Calculated properties

formula & space group & system & method & work function φ [eV] & experimental value \\
\hline
Ti5Cr(100) surface & Cmmm & 8.9 Å thick film & DFT (r2SCAN) & 4.10 & - \\
Ru & Fm-3m & (110) surface, 8.0 Å film & AM05 & 3.96 & Ru (hexagonal close packed, P63/mmc): work function = 4.71 eV \\
Zr5S2(001) surface & C2/c & 9.6 Å thick film & DFT-PBEsol & 3.51 & - \\
Mg3Zn2In & - & (110) film, about 9 Å thick (on the ordered crystal's own axes), with Li for the outermost Mg & DFT (r2SCAN) & 3.65 & - \\
NbPt & - & (100) surface slab, slab thickness of about 9 Å & SCAN+rVV10 & 4.91 & - \\
Ta2NbWC2(11-20) surface & P3m1 & 6.2 Å thick film & vdW-DF3-opt2 & 4.02 & - \\
PdNi2P(001) surface & Cmcm & 9.7 Å thick film & hybrid DFT (HSE06) & 4.32 & - \\
AgCu2Al(110) surface & P4mm & 8.7 Å thick film & hybrid DFT (HSE06) & 4.64 & - \\